VPd(100) surface [Pnma, no. 62] (9.2 Å thick film) was studied in HSE06, where its WF equals 4.23 eV.
Within MACE-MPA-0 (machine-learned potential), Al3Ga3PAs2Sb3 [Cm] is found to have a mean atomic volume of 26.0 Å³ per atom.
NdAuSb2 [P4/nmm] was studied in PBEsol, where its density of states within about 0.2 eV of the Fermi energy equals 1.341 states/eV per atom, its spin polarization ratio near the Fermi energy equals 69.80 % and its highest spin moment of any atom equals 3.208 Bohr magnetons.
ZrSeH2 [R3m, no. 160] was studied in AM05, where its mean atomic volume equals 11.9 Å³ per atom.
Ta2TiO6(001) surface [P42/mnm, no. 136] (13.3 Å thick film) was studied in r²SCAN, where its WF equals 3.39 eV.
A neutral Se vacancy (V_{Se}) (next to 1 Cu and 2 Sb) in BaCu2Sb2Se6 [P-1, no. 2] (33-atom simulation cell) was studied in PBEsol, where its calculated maximum gap around the Fermi energy equals 0.442 eV and its calculated electronic gap between occupied and empty levels equals 0.442 eV.
Within PBEsol, BaEr2NiO5(100) surface [Immm, no. 71] (5.5 Å thick film) (remark: doubtful) is found to have a surface formation energy of 1.35 J/m^2.
Within WC, NbW2Mo(110) surface [F-43m, no. 216] (11.2 Å thick film) is found to have a WF of 4.36 eV.
A 2D sheet of Li2SeI6 [R-3, no. 148] (thickness of 3 layers) was studied in MS0, where its calculated minimum direct band gap equals 2.127 eV.
Within HSE06, HfTiV2O8 [Cmmm, no. 65] (remark: doubtful: it includes the strain energy of another functional's geometry) is found to have an E_f of -2.95 eV per atom.
Within rev-vdW-DF2, neutral antisite S on the Pt sublattice (S_{Pt}) (next to 5 Se and 1 Te) in Pt4SSe4Te3 [Cm, no. 8] (24-atom simulation cell) is found to have a density of states within about 0.4 eV of the Fermi energy of 0.281 states/eV per atom.
Pb at the Tl position (Pb_{Tl}) in RbTlI2 [R3m, no. 160] (1/7 substitution) was studied in PBEsol (remark: doubtful: the moment doesn't fit the electron count, so bands are partly filled on this k-mesh), where its net spin magnetic moment per cell equals 0.750 Bohr magnetons and its highest spin moment of any atom equals 0.281 Bohr magnetons.
Mg2SnO4 [Cmc21] was studied in MACE-MPA-0 (machine-learned potential), where its E_f equals -2.33 eV per atom.
Within PBEsol, TiCoNiZn [I-4m2, no. 119] is found to have a C13 of 171.1 GPa, a C33 of 232.8 GPa, a C44 of 119.0 GPa, a Poisson's ratio ν_H in the Hill approximation of 0.319, an isotropic aggregate V_P of 6.062 km s⁻¹ and a polycrystalline shear wave velocity of 3.122 km s⁻¹.
Within HSE06, LiBiSe [P21/m, no. 11] is found to have a calculated E_gap of 0.00 eV.
Mg2LaZn2(100) surface [I4/mmm, no. 139] (8.6 Å thick film) was studied in PBEsol, where its WF equals 3.38 eV.
Within HSE03, a neutral Si vacancy (V_{Si}) (next to 3 Rh, 1 Si and 5 Y) in Y3RhSi3 [P-1, no. 2] (28-atom simulation cell) is found to have a density of states within about 0.4 eV of the Fermi energy of 0.498 states/eV per atom.
Within r2SCAN+D3(BJ), a sheet of InGaSeTe [P63mc] (2 layers) (remark: doubtful) is found to have an ionisation energy of 5.91 eV.
Within HSE06, BaSr2Ca3 [P4/mmm, no. 123] is found to have a density of states within about 0.4 eV of the Fermi energy of 1.215 states/eV per atom.
YAuAgGa [Imm2, no. 44] was studied in r²SCAN, where its density of states within about 0.4 eV of the Fermi energy equals 0.341 states/eV per atom.
Within PBEsol, a (110)-oriented slab of Ti4CuZn (film thickness ~10 Å) is found to have a unit cell dimension a of 4.103 Å, a lattice parameter b of 10.87 Å, an average distance from each atom to its closest neighbor of 2.643 Å and a thickness excluding van der Waals radii of 8.137 Å.
Within SevenNet-l3i5 (machine-learned potential), Rb2KOCl [Cmcm] is found to have a mean atomic volume of 30.7 Å³ per atom.
Cu3N [Pm-3m] was studied in SOGGA, where its calculated electronic gap between occupied and empty levels equals 0.042 eV.
A neutral S vacancy (V_{S}) (site 4 of 4) in NbWS2Se2 [Cm, no. 8] (24 atoms per supercell, pure elements as reference) was studied in r2SCAN+D3(BJ), where its E_f equals 3.90 eV.